GGA-PBEsol run on W2VMoC4 [R3m] finished: E_form = -0.02 eV/atom
vdW-DF2 run on monoclinic Li2CrOF5 [Cm, no. 8], fixed Li2MoOF5 cell finished: largest local spin magnetic moment μ_spin = 1.041 μB
GGA-PBEsol run on LaYH4 [P4/mmm], 1 + 1 superlattice finished: e-ph resistivity at 300 K (I ∥ ab) = 17.64 μΩ·cm, ρ_c (phonon-limited, 300 K) = 17.75 μΩ·cm, electron-phonon mass enhancement parameter λ = 0.238, electronic mean free path at T = 300 K = 10.44 nm
HSE run on tetragonal CaZnPN [P4/nmm, no. 129] finished: calculated energy band gap = 0.00 eV
GGA-PBEsol run on Pt5Au [P4/mmm], -2.4% biaxial strain in the (001) plane (remark: doubtful) finished: energy difference ΔE with respect to the unstrained lattice = 13.18 meV per atom
rVV10 run on HfZrSe4 [C2/m] finished: average volume per atom = 25.9 A^3/atom
r²SCAN run on cubic Sr5Mg3Ge4 [P-43m, no. 215] finished: electron band mass = 0.18 mₑ
rev-vdW-DF2 run on FePd2Cu [P4/mmm], +1.5% uniaxial strain along [001], other dimensions held finished: average DOS within approximately ±0.2 eV of the Fermi level = 0.703 states/eV per atom, Fermi-surface average of v_F = 4.339 10⁵ m/s, spin polarization ratio near the Fermi energy = -52.52 %, largest local spin magnetic moment μ_spin = 2.964 μB, energy difference ΔE with respect to the unstrained lattice = 1.781 meV per atom, tension-positive uniaxial stress = 3.012 GPa
r2SCAN+rVV10 run on orthorhombic ZrCu2Ni2Ga [Imm2, no. 44] (remark: doubtful: the cell and its end members may not have kept one structure) finished: alloy formation enthalpy from the F-43m parent compounds ZrNi4Ga and ZrCu4Ga = -20.05 meV per atom
DFT-LDA run on monoclinic niobium oxydibromide [C2, no. 5] finished: E_form = -1.87 eV/atom
r2SCAN50 run on anatase-type stannic oxide (remark: doubtful: it includes the strain energy of another functional's geometry) finished: relative energy vs. the Pnma polymorph = -127.1 meV per atom
r²SCAN run on tetragonal Ag2SbAlS4 [I-4, no. 82] finished: theoretical density = 4.234 g/cm³, average nearest-neighbor distance ⟨d_NN⟩ = 2.387 Å, unit-cell edge length a = 5.820 Å, lattice parameter c = 11.41 Å, average distance from the S site to its 4 nearest neighbors = 2.512 Å
HSE run on rhombohedral B7P2As3Sb2 [R3m, no. 160] finished: average volume per atom = 14.2 A^3/atom
DFT-LDA run on rhombohedral Zr2InAs [R3m, no. 160] finished: E_form = -0.72 eV/atom
GGA-PBEsol run on Heusler ScCu2In [Fm-3m, no. 225], +2% equibiaxial strain in (001), other strain components zero finished: lowest optical phonon frequency at Γ (imaginary shown as negative) = 104.8 cm-1
GGA-PBEsol run on LaFe2Ge2 [I4/mmm], +0.8% uniaxial strain along [100] finished: lowest optical phonon frequency at Γ (imaginary shown as negative) = 117.0 cm-1
r²SCAN run on A15 Nb3Sb finished: average DOS within approximately ±0.2 eV of the Fermi level = 0.543 states/eV per atom
DFT-LDA run on cubic LiScPtSn [F-43m, no. 216], (001) in-plane biaxial strain of +2% finished: average volume per atom = 16.6 A^3/atom
GLLB-SC run on rhombohedral ordered Ga0.5Al0.5N [R-3m, no. 166], [11-20] axis strained uniaxially by +2.4% finished: calculated energy band gap = 3.82 eV
r²SCAN run on Sr5SSe4 [I4/mmm], at 2 GPa finished: unit-cell edge length a = 4.348 Å, lattice parameter c = 30.72 Å, theoretical density = 4.495 g/cm³, average nearest-neighbor distance ⟨d_NN⟩ = 3.046 Å, shortest S nearest-neighbour distance = 3.004 Å, longest S–neighbour distance in the first coordination sphere = 3.074 Å
GGA-PBEsol run on monoclinic magnesium tin nitride [Cm, no. 8] finished: Debye temperature from elastic constants = 466.9 K
r2SCAN+rVV10 run on monoclinic SrGe2Br5Cl [Cm, no. 8] finished: hole eff. mass (directional harmonic avg.) = 1.552 mₑ, max. Γ phonon freq. (computed cell) = 192.3 cm-1
HSE run on Cu2SnTe3 [Imm2], +1% biaxial strain in the (010) plane finished: average volume per atom = 29.4 A^3/atom
HSE12 run on Ba3ZnCdSb4 [Cm] finished: alloy formation enthalpy from the C2/m parent compounds Ba3Zn2Sb4 and Ba3Cd2Sb4 = 6.241 meV per atom
PET-OMAD-S (machine-learned potential) run on monoclinic NaMg2InSeS3 [Cm, no. 8] finished: E_form = -1.09 eV/atom
AM05 run on tetragonal Ba2CrVSO5 [I4mm, no. 107] (remark: not the ground state) finished: net magnetization = 0.30 μ_B/atom
r²SCAN run on Ag2Cd2In2TeSe5 [P1] finished: theoretical density = 5.624 g/cm³, average nearest-neighbor distance ⟨d_NN⟩ = 2.624 Å, unit-cell edge length a = 7.538 Å, unit-cell edge length b = 7.553 Å, lattice parameter c = 7.580 Å, average distance from the Cd site to its 4 nearest neighbors = 2.699 Å
GGA-PBEsol run on BaSr4N2S2 [C2/m] finished: electron band mass = 0.30 mₑ
r²SCAN run on tetragonal Ti2Ru [I4/mmm, no. 139] finished: bulk resistivity × MFP, basal plane = 7.244 10⁻¹⁶ Ω m², ρ × λ parallel to the c axis = 20.44 10⁻¹⁶ Ω m²
HSE run on rhombohedral Mn3Fe5 [R32, no. 155] finished: average volume per atom = 14.6 A^3/atom
HSE run on rhombohedral Mg2CdHg4S7 [R3m, no. 160] finished: calculated lowest direct bandgap = 1.117 eV
GGA-PBEsol run on monoclinic HfW2NbSi4 [Pm, no. 6] finished: calculated energy band gap = 0.00 eV